DFT results

- tetragonal ordered Ba0.5Sr0.5ZrO3 (#123): SevenNet-0 (machine-learned potential) relative energy E_rel (reference: Amm2 structure) 0.77 meV per atom
- tetragonal ordered PbZr0.5Ti0.5O3 (#99): GGA-PBE relative energy E_rel (reference: Amm2 structure) -12.49 meV per atom
- tetragonal BaTiO3 (P4mm): GGA-PBEsol relative energy E_rel (reference: Amm2 structure) 0.80 meV per atom
- orthorhombic ordered SrZr0.5Ti0.5O3 (#38), initial symmetry: Cm (No. 8): r²SCAN relative energy E_rel (reference: Amm2 structure) 0.00 meV per atom
- orthorhombic barium lead zirconium oxide (BaPbZr2O6) (#65): r²SCAN (remark: doubtful: it includes the strain energy of another functional's geometry) relative energy E_rel (reference: Amm2 structure) 16.34 meV per atom
- rhombohedral ordered PbS0.5Se0.5 (#166): optB88-vdW relative energy E_rel (reference: Amm2 structure) -47.91 meV per atom
- orthorhombic ordered Ba0.5Ca0.5ZrO3 (#65): PBE+rVV10L (remark: doubtful: it includes the strain energy of another functional's geometry) relative energy E_rel (reference: Amm2 structure) 1.54 meV per atom